{"compound": "OH/Si(111) at 1 ML coverage (one OH atop each surface Si)", "system": "band of the Mo-Cl stretch of Cl bonded to Mo (mixed with the torsion of OH bonded to Si; skeletal bend at Mo bonded to Cl and three O; one mode per cell) at the reacting site after the step O-H* + MoO2Cl2 → O-MoO2Cl* + HCl, in-plane cell area of 1.2 nm²", "method": "DFT (PBEsol)", "remark": "not checked against measurements; an idealized termination; the product may have lower forms", "infrared band strength per cell for out-of-plane polarisation [km/mol]": 13}
{"compound": "α-cristobalite SiO₂(101) surface with 4.9 single silanol groups per nm²", "system": "band of the bend of OH bonded to Si (mixed with the Si-O stretch of OH bonded to Si; the lower in wavenumber of 2 such; one mode per cell) at the reacting site after the step O-H* + SiMe3(OMe) → O-SiMe2(OMe)* + CH4, in-plane cell area of 1.6 nm²", "method": "rev-vdW-DF2", "remark": "not checked against measurements; the product may have lower forms", "infrared band strength per cell for out-of-plane polarisation [km/mol]": 80}
{"compound": "amorphous InGaZnO₄ with 6.9 OH/nm²", "system": "band of the Al-O stretch of O bonded to Al and two Zn (mixed with the skeletal bend at Zn bonded to four O; one mode per cell) at the reacting site before the step O-AlCl2* + H2O → O-AlCl(OH)* + HCl (earlier: AlCl3 monomer binds at O-H and loses Cl as HCl), in-plane cell area of 1.2 nm²", "method": "r2SCAN+rVV10", "remark": "not checked against measurements; one small patch, and a learned potential made the glass", "infrared band strength per cell for out-of-plane polarisation [km/mol]": 39}
{"compound": "hydroxylated monoclinic HfO2(-111), with 2.3 terminal OH and 2.3 bridging OH per nm²", "system": "band of the antisymmetric C-H stretch of CH2 bonded to C and Ga (mixed with the antisymmetric C-H stretch of CH3 bonded to C; one mode per cell) at the reacting site after the step O-H* + GaEt3 → O-GaEt2* + C2H6, 1.3 nm² cell", "method": "DFT (PBEsol)", "remark": "not checked against measurements; the product may have lower forms; rough, from few k-points", "total in-plane IR intensity per cell (both components added) [km/mol]": 0.6}
{"compound": "β-Si₃N₄(10-10) with surface densities of 4.5 nm⁻² for NH₂ and 4.5 nm⁻² for NH", "system": "band of the Hf-Cl stretch of Cl bonded to Hf (mixed with the wag of NH2 bonded to Si; the higher in wavenumber of 2 such; 2 modes per cell) at the reacting site after the step N-H* + HfCl4 → N-HfCl3* + HCl, in-plane cell area of 1.3 nm²", "method": "DFT (PBEsol)", "remark": "not checked against measurements; the product may have lower forms; less sure, as it couples to atoms that were held; rough, from few k-points", "total in-plane IR intensity per cell (both components added) [km/mol]": 100}
{"compound": "bare (110)-oriented Mo", "system": "band of the bend of CH bonded to two C and three Mo (mixed with the bend of CH bonded to two C, Mo and Pt; the 3rd highest in wavenumber of 4 such; 2 modes per cell) at the reacting site after the step Pt(MeCp)Me3 → Pt(MeCp)Me2* + Me*, in-plane cell area of 1.1 nm²", "method": "rev-vdW-DF2", "remark": "not checked against measurements; other bonds also changed, which the equation doesn't show; the product may have lower forms", "infrared band strength per cell for out-of-plane polarisation [km/mol]": 0.1}
{"compound": "bare (110)-oriented W", "system": "band of the symmetric Mo-C stretch of C bonded to Mo and O (one mode per cell) at the reacting site after the step Mo(CO)6 → Mo(CO)5* + CO*, in-plane cell area of 1.1 nm²", "method": "DFT (PBEsol)", "remark": "not checked against measurements; the product may have lower forms", "infrared band strength per cell for out-of-plane polarisation [km/mol]": 4.6}
{"compound": "bare (111)-oriented Ir", "system": "band of the Si-H stretch of SiH2 bonded to three Ir (the lower in wavenumber of 2 such; one mode per cell) at the reacting site before the step SiH3* → SiH2* + H* (earlier: SiH4 dissociates at its bond to H), in-plane cell area of 1.0 nm²", "method": "r2SCAN+rVV10", "remark": "not checked against measurements; one H had left the Si atom beforehand, which the equation doesn't show", "infrared band strength per cell for out-of-plane polarisation [km/mol]": 2.5}